ordered YAgSe<sub>1.5</sub>S<sub>0.5</sub> (space group Cm, monoclinic), pressure: 4 GPa / r²SCAN / computed band gap: 1.83 eV
CdAuLaGe<sub>2</sub> (space group I-4m2, tetragonal) / HSE12 / computed band gap: 0.00 eV
PtSrSe<sub>6</sub> (space group P-1, triclinic) / HSE / computed band gap: 1.15 eV
ZnLiKTe<sub>2</sub> (space group P3m1, trigonal) / GGA-PBEsol / computed band gap: 0.80 eV
SrLi2PtPb (space group I4mm) / BEEF-vdW / computed band gap: 0.00 eV
Pb<sub>2</sub>Sn<sub>3</sub>S<sub>2</sub>Se<sub>3</sub> (space group Imm2, orthorhombic) / GGA-PBEsol / computed band gap: 0.00 eV
Al<sub>4</sub>Ga<sub>3</sub>P<sub>7</sub> (space group R3m, rhombohedral) / LDA / computed band gap: 1.40 eV
BiLi<sub>2</sub>Na (space group R3m, rhombohedral) / HSE / computed band gap: 0.49 eV
TaCu (space group P-6m2) / r2SCAN+D3(BJ)-ATM / computed band gap: 0.00 eV
Zn<sub>2</sub>CdBe<sub>2</sub>Te<sub>5</sub> (space group I-4m2, tetragonal) / HSE / computed band gap: 2.35 eV
MoW<sub>2</sub>Ta<sub>2</sub> (space group C2/m, monoclinic) / HSE03+SOC / computed band gap: 0.00 eV
AlRh<sub>2</sub>Li (space group Fm-3m, cubic) / optB86b-vdW / computed band gap: 0.00 eV
Ga<sub>3</sub>PdSr<sub>2</sub> (space group P-6m2, hexagonal) / MS-PBEl / computed band gap: 0.00 eV
Zn2BC2 (space group I4/mmm) / HSE12 / computed band gap: 0.00 eV
stannite HgCu<sub>2</sub>GeS<sub>4</sub> (space group I-42m, tetragonal), [001], [110] shear strain component = +3.38% / AM05 / computed band gap: 0.15 eV; vs expt.: unstrained HgCu2GeS4 (high-temperature orthorhombic, Pmn21): band gap 1.6 eV
davemaoite (CaSiO<sub>3</sub>) (space group Pm-3m, cubic) / HSE / computed band gap: 5.90 eV
B1 MgO, uniaxially strained by +1.5% along [111], zero transverse strain / LC-ωPBE / computed band gap: 12.10 eV; vs expt.: unstrained MgO (rocksalt, Fm-3m): band gap 7.77 eV (300 K)
HfAg<sub>2</sub>Br<sub>4</sub>Cl<sub>2</sub> (space group C2/m, monoclinic) / LDA / computed band gap: 1.79 eV
MgCaPH (space group R-3m, rhombohedral), ε<sub>biax</sub> = +1% in the (11-20) plane / HSE / computed band gap: 2.07 eV
PtSn<sub>2</sub>S<sub>6</sub> (space group P-3m1, trigonal) / SCAN+rVV10 / computed band gap: 1.14 eV
SnPb<sub>2</sub>I<sub>6</sub> (space group R-3m, rhombohedral) / r²SCAN / computed band gap: 2.30 eV
RhMn<sub>3</sub> (space group Pm-3m, cubic) / optB88-vdW / computed band gap: 0.00 eV
PtTl<sub>2</sub>IBr<sub>5</sub> (space group I4mm, tetragonal) / r²SCAN / computed band gap: 0.98 eV
La<sub>4</sub>P<sub>3</sub>Se (space group I4/mmm, tetragonal), at the lattice parameters of Y<sub>4</sub>P<sub>3</sub>Se / HSE12s / computed band gap: 0.00 eV
ordered Sn<sub>0.125</sub>Si<sub>0.875</sub> (space group Amm2, orthorhombic), +0.75% uniaxial deformation along [001] / B3PW91 / computed band gap: 1.25 eV
OsWV<sub>4</sub> (space group Cmmm, orthorhombic) / HSE / computed band gap: 0.00 eV
In2B2P3Sb (space group R3m) / mTASK / computed band gap: 0.23 eV
Ti2ZnSn (space group I-4m2) / HSE / computed band gap: 0.00 eV
HfSi<sub>2</sub>GeO<sub>8</sub> (space group Cmm2, orthorhombic), pressure: 4.5 GPa / DD-r2SCANH / computed band gap: 6.06 eV
MoFr<sub>2</sub>OI<sub>5</sub> (space group I4mm, tetragonal), -3% uniaxial deformation along [110] / r2SCANh (remark: not the ground state) / computed band gap: 1.62 eV
Sn<sub>2</sub>Rh (space group I4/mcm, tetragonal), ε<sub>biax</sub> = +1% in the (001) plane / WC / computed band gap: 0.00 eV; vs expt.: unstrained Sn2Rh (C16, I4/mcm): band gap 0 eV (a metal, no gap)
InB<sub>3</sub>As<sub>2</sub>Sb<sub>2</sub> (space group C2, monoclinic) / HSE / computed band gap: 0.63 eV